{"compound": "polar Pca2₁ HfO2 containing Sr on 9.38% of cation sites together with compensating O-site vacancies on 4.69% of O sites", "system": "stress-free, Hf29Sr3O61 SQS supercell, one configuration", "method": "r²SCAN+rVV10", "remark": "not checked against measurements; the polar phase is strongly distorted; uncertain, as one strain is very soft", "Hill average of the bulk modulus, KH [GPa]": 188, "Hill average of the shear modulus, μH [GPa]": 85}
{"compound": "monoclinic HfO2(001) after amination to coverages of 3.8 nm⁻² bridging NH2 and 3.8 nm⁻² bridging OH", "system": "butanethiol adsorbed, 1.06 nm² supercell", "method": "optB88-vdW//r²SCAN+rVV10", "remark": "not checked against measurements; the slab has a lower form", "adsorption energy for molecular (undissociated) adsorption, negative if favourable [eV]": -0.87}
{"compound": "CHC on Ni-terminated delta-Ni2Si(100), cell setting b < a < c", "system": "surface cell area 1.05 nm²", "method": "rev-vdW-DF2", "remark": "not checked against measurements", "adlayer formation energy per adsorbate at 6.7/nm², with gaseous CH4 and H2 as reference states [eV]": 3.50, "adlayer formation energy per adsorbate at 7.6/nm², with gaseous CH4 and H2 as reference states [eV]": 3.57}
{"compound": "the reaction CHCCHCCCH* + O* → CHCCCHCC* + OH* on Ru(10-11)", "method": "harmonic transition-state theory on rev-vdW-DF2", "remark": "this method missed its lab check on barriers", "base-10 logarithm of the per-site forward rate constant in s⁻¹ at 200 °C and unit coverages": -2.8, "base-10 logarithm of the per-site forward rate constant in s⁻¹ at 300 °C and unit coverages": 0.0, "base-10 logarithm of the per-site forward rate constant in s⁻¹ at 400 °C and unit coverages": 2.0, "log10 of the reverse rate constant in s⁻¹ at 300 °C, per site at unit coverages": 3.9}
{"compound": "monoclinic IGZO (InGaZnO4)", "space_group": "P2/m", "system": "Fe in an interstitial position, cation-ordered structure, lowest-energy configuration along the migration path", "method": "hybrid DFT (HSE06)", "remark": "not checked against measurements", "defect relaxation volume in charge state +3 at EF = E_VBM [Å3]": 25.3, "defect relaxation volume in charge state +3 at EF = E_CBM [Å3]": 36.4}
{"compound": "Ti(NMe2)4 adsorbed on bare Mo(110)", "system": "non-dissociative adsorption, θ = 0.89 nm⁻²", "method": "r²SCAN+rVV10", "d_min(Ti_ads-Mo_surf) [Å]": 2.85, "d_min(N_ads-Mo_surf) [Å]": 2.23, "largest Ti-N bond length change upon adsorption [Å]": 0.205, "largest C-H bond length change upon adsorption [Å]": 0.026, "largest C-N bond length change upon adsorption [Å]": 0.024}
{"compound": "gas-phase dissociative ionization e⁻ + InMe2(OiPr) → InMe(OiPr)⁺ + CH3 + 2 e⁻", "method": "ωB97M-V//ωB97X-D3(BJ)", "remark": "not checked against measurements", "thermochemical reaction threshold ΔE(0 K) [eV]": 9.02}
{"compound": "polar Pca2₁ HfO2 containing Al on 12.5% of cation sites together with compensating O-site vacancies on 3.12% of O sites", "system": "Hf28Al4O62 SQS (one configuration), (111) film, in-plane strain 0% biaxial, single domain, long axis labelled 1, polarization axis labelled 3 with its sense taken from the fluorite parent", "method": "DFT-PBEsol", "remark": "not checked against measurements; a more distorted form of the stress-free polar phase is lower", "elastic tensor component C11 [GPa]": 258, "elastic tensor component C22 [GPa]": 349, "elastic tensor component C33 [GPa]": 336, "elastic tensor component C23 [GPa]": 112, "elastic tensor component C13 [GPa]": 65, "elastic tensor component C12 [GPa]": 103}
{"compound": "amorphous GaZnO_x (Ga/Zn = 2/1)", "system": "O atom (neighbours Ga at 1.90 Å (which has 4 O), Ga at 1.90 Å (4 O), Ga at 1.95 Å (3 O); 2.99 Å from the defect) at an O vacancy (charge +1; the missing O was bonded to 2 Ga and 1 Zn; nearest metals Ga at 1.5 Å, Zn at 2.3 Å, Ga at 2.4 Å, Ga at 3.0 Å and Ga at 3.1 Å)", "method": "DFT (r2SCAN)", "remark": "not checked against measurements; a learned potential made the glass; this form is never the stable one in HSE06", "A_iso(¹⁷O) [MHz]": -77.4, "smallest-magnitude ¹⁷O A-tensor principal component [MHz]": -67.0, "oxygen-17 principal hyperfine parameter A of intermediate magnitude [MHz]": -67.4, "largest-magnitude principal value of the ¹⁷O hyperfine tensor [MHz]": -97.8}
{"compound": "monoclinic (P21/c) HfO2 with Gd on 6.25% of the cation sites and compensating vacancies on 1.56% of the O sites", "system": "clamped to the polar phase's (001) plane at -3% biaxial strain, in its own lowest orientation, one quasi-random Hf30Gd2O63 cell", "method": "DFT (LDA)", "remark": "not checked against measurements", "mean static dielectric constant at fixed strain": 16.4, "clamped out-of-plane static dielectric constant with the long axis normal to the film and the 2-fold axis in-plane": 14.4, "one third of the trace of the optical dielectric tensor": 4.98, "smallest principal component of the clamped static dielectric tensor": 14.2, "intermediate principal static dielectric constant (strain-clamped)": 17.0, "ε_max^S (static, largest principal value)": 18.1}
{"compound": "tetragonal (P42/nmc) ZrO2 with Ba on 3.12% of the cation sites and compensating vacancies on 1.56% of the O sites", "system": "stress-free, one quasi-random Zr31BaO63 cell", "method": "DFT (r2SCAN)", "remark": "not checked against measurements", "calculated energy band gap (counting any defect levels) [eV]": 4.44}
{"compound": "[Ga(NH2OH)(H2O)5]3+ (solvent: water)", "system": "octahedral, singlet, ligand bound by 1 O on N, protonated at amine N; ligand, in any protonation state: hydroxylamine", "method": "B3LYP-D4/C-PCM with no outer waters", "bond length from Ga to the ligand's O on N [Å]": 1.917, "shortest Ga–OH2 bond length [Å]": 2.009, "maximum Ga–O distance to coordinated water [Å]": 2.027}
{"compound": "SiMe3(NMe2) adsorbed on bare monoclinic WO3(001)", "system": "coverage 0.92 per nm², intact", "method": "rev-vdW-DF2//r²SCAN+rVV10", "remark": "not checked against measurements", "adsorption energy E_ads (negative = exothermic) [eV]": -0.64}
{"compound": "B-doped SiGe (F-43m, 2.2×10²⁰ cm⁻³, 0.926% of Si sites substituted)", "system": "ordered alloy supercell, periodic charge-neutral doping, pristine r2SCAN lattice constants, SOC not included", "method": "TASK on r²SCAN geometries", "remark": "the same calculation in HSE06 missed its lab check", "calculated doping-induced change in the separation of the host-like conduction and valence band edges [eV]": -0.011}
{"compound": "bare α-Al2O3(0001)", "system": "Se atom (in HSe; bonded to H, and to Al of the surface) of reacted H2Se (split into HSe (on Al) and H (on O)), coverage 0.73 per nm²", "method": "PBEsol ΔSCF on r²SCAN+rVV10 geometries", "remark": "not checked against measurements; other products may be lower", "XPS chemical shift of Se 3d5/2 vs. Se bonded to 2 H in H2Se(g) [eV]": -2.96}
{"compound": "polar Pca2₁ HfO2 containing Ca on 3.12% of cation sites together with compensating O-site vacancies on 1.56% of O sites", "system": "(111) film, +2% biaxial strain, Hf31CaO63 SQS cell, homogeneous polarization switching via the tetragonal phase", "method": "HSE06 on r²SCAN+rVV10 geometries", "remark": "the tetragonal structure is no minimum here, so the path may pass by others", "calculated energy band gap (at the transition state) [eV]": 5.71}
{"compound": "surface reaction AlHI_ads → AlH_ads + I_ads on IrAl(110), Al/Ir termination", "method": "r²SCAN+rVV10//rev-vdW-DF2", "remark": "this method puts whole depositions too far uphill; a bond is so stretched that an adsorbate may be little more than its pieces", "ΔE of reaction with adsorbates at infinite separation [eV]": 0.24}
{"compound": "decomposition of adsorbed HBr to Br and H adatoms on the Si-terminated (10-11) face of hexagonal-phase MoSi2", "method": "r²SCAN+rVV10//rev-vdW-DF2", "remark": "the same calculation in rev-vdW-DF2 missed its lab check", "ETS − EIS, with the adsorbed reactant as initial state [eV]": 0.05, "ETS − E(gas-phase reactant) [eV]": -0.24}
{"compound": "pristine NiAl(110)", "system": "surface Al atom (bonded to 6 Ni and 2 Al, and to Cl of the adsorbate; 0.2 Å above the adsorbate-free surface's top heavy atom; one of 2 alike) beside intact adsorbed InCl3, at a coverage of 1.08/nm²", "method": "PBEsol ΔSCF on r²SCAN+rVV10 geometries", "remark": "its lab check passed, but had no case like this; its calibration, in a metal, may not carry over", "Al 2p3/2 core-level binding energy (CLBE, Fermi-level reference, aligned to one measured peak) [eV]": 72.92}
{"compound": "short-circuited MoN(0001)/Pca2_1-HfO2(001)/MoN(0001) heterostructure with each electrode terminated by its Mo plane", "system": "8 cation monolayers, NiAs-structured MoN epitaxially strained to the film, atomically sharp interfaces, single domain, P measured from cubic fluorite, layers counted from the interface P points away from", "method": "r²SCAN+rVV10", "remark": "not checked against measurements; the electrode is strained by up to 5.7%", "Fermi-level density of states of cation layer 7 [per eV per cation]": 0.0046, "Fermi-level density of states of cation layer 8 [per eV per cation]": 0.11}
{"compound": "La-doped wurtzite Al0.75Sc0.25N with La on 16.7% of cation sites", "system": "(0001) film, +3% biaxial strain, one Al28Sc12La8N48 SQS", "method": "DFT-PBEsol", "remark": "not checked against measurements", "open-circuit longitudinal sound velocity along the c axis [km s⁻¹]": 7.01}
{"compound": "B4 zinc oxide", "system": "Zn-site vacancy, charge -1, spin 1/2, about Cs symmetry, nucleus: Zn with 4 O at 1.96 to 1.98 Å, 4.82 Å from the atom with the most spin, mean of 2 alike", "method": "r²SCAN on HSE06 geometries", "atomic spin population (Voronoi partitioning) [electrons]": 0.003}
{"compound": "cubic Y2O3", "space_group": "Ia-3", "system": "vacancy of O, charge +2, atom: Y with 5 O at 2.13 to 2.27 Å, 2.6 Å from the defect", "method": "r²SCAN ΔSCF", "remark": "such values missed their lab check, which had only other elements", "Y 3d core-level shift relative to the same site in the perfect crystal [eV]": 0.73, "Y 3d core-level binding energy shift relative to the average over Y sites in the perfect crystal [eV]": 0.71, "initial-state contribution to the Y 3d core-level shift relative to the same site in the perfect crystal [eV]": 0.75, "final-state term of the Y 3d CLS (referenced to the equivalent site in the defect-free bulk) [eV]": -0.02}
{"compound": "a-SiO2 surface at a coverage of 4.1 OH/nm²", "system": "band of the Si-O stretch of OH bonded to Si (mixed with the motion of the slab's own bonds; the higher in wavenumber of 2 such; one mode per cell) at the reacting site before the step O-H* + O-HfCl3* → (O)2HfCl2* + HCl (earlier: HfCl4 binds at O-H and loses Cl as HCl), cell area 1.5 nm²", "method": "DFT-PBEsol", "remark": "one small patch, and a learned potential made the glass", "⟨d⟩ of the stretching bonds [Å]": 1.598}
{"compound": "monoclinic As2Pt2Sr", "space_group": "P21/c", "system": "r²SCAN geometry, b < c < a setting", "method": "LAK", "Fermi velocity averaged over the Fermi surface [×10⁵ m/s]": 4.03}
{"compound": "amorphous In2O3", "system": "In atom (bonded to 5 O at 2.03 to 2.20 Å), quenched structure 4, no defects", "method": "DFT (r2SCAN)", "remark": "such values missed their lab check, which had only other elements; a learned potential made the glass", "¹¹⁵In quadrupolar coupling constant C_Q [MHz]": 152, "asymmetry parameter of the nuclear quadrupole interaction": 0.41}
{"compound": "gaseous SiF2Br2", "system": "name: dibromodifluorosilane", "method": "r²SCAN-D4//ωB97X-D3(BJ)", "remark": "this method's mean absolute error is over its lab check's limit", "vertical ionization energy [eV]": 10.94}
{"compound": "(100) slab in vacuum with 7 cation layers cleaved from bulk rock-salt MgO (space group Fm-3m)", "system": "3×3 in-plane supercell, unpassivated", "method": "r²SCAN+rVV10", "remark": "not checked against measurements", "surface stress along the 8.88 Å cell edge (tensile positive) [N/m]": 3.58, "diagonal component of the surface stress tensor perpendicular to the 8.88 Å lattice vector (tension taken as positive) [N/m]": 3.58, "abs. shear surface stress (along the 8.88 Å cell axis) [N/m]": 0.00}
{"compound": "gas-phase reaction WOCl → WCl + O", "method": "r²SCAN-D4//PBE0-D3(BJ)", "remark": "not checked against measurements", "reaction enthalpy at 298 K [kJ mol⁻¹]": 732.5}
{"compound": "SiCl4 adsorbed on amorphous Si3N4 with 4.3 F and 4.3 NH per nm²", "system": "non-dissociative adsorption, θ = 0.86 nm⁻²", "method": "r²SCAN+rVV10", "remark": "one small patch, and a learned potential made the glass; the surface is metastable, as it has a lower form", "deformation energy of the surface [eV]": 0.00, "adsorbate distortion energy [eV]": 0.00, "interaction energy (E_int) of the distorted fragments, adsorbate and surface [eV]": -0.47, "nonlocal dispersion component of E_ads [eV]": -0.34, "zero-point energy change upon adsorption (ΔZPE) [eV]": 0.01, "highest adsorbate harmonic frequency [cm⁻¹]": 618}
{"compound": "free-standing wurtzite (P6_3mc) GaN(0001) slab with 3 cation layers", "system": "2×2 cell, with 1 × (N³⁻ added on the positive face and N³⁻ taken off on the negative face) per 35 Å² cell", "method": "r²SCAN+rVV10", "remark": "not checked against measurements; unsure, as the film's gap is nearly or fully closed in r2SCAN+rVV10; rough", "E(triplet) − E(singlet) [eV]": 0.7}
{"compound": "SiO2 on pseudomorphic Si0.75Ge0.25(001) with the in-plane lattice constant of Si", "system": "Si dangling bond (backed by two Si and one Ge, a model of the Pb1 centre) near the interface, 1.0 Å from interface 1 on the Si0.75Ge0.25 side", "method": "hybrid DFT (HSE06)", "remark": "one site in one model; one charge is only metastable; this method failed its lab check on Si and SiC", "(+1/0) charge transition level above the VBM of Si0.75Ge0.25 [eV]": -0.12, "distance below the Si0.75Ge0.25 CBM of the Fermi level at which charge states +1 and 0 have equal formation energy [eV]": 1.03, "Fermi level above the amorphous SiO2 VBM at which charge states +1 and 0 have equal formation energy [eV]": 3.62, "(+1/0) charge transition level below the CBM of amorphous SiO2 [eV]": 3.85}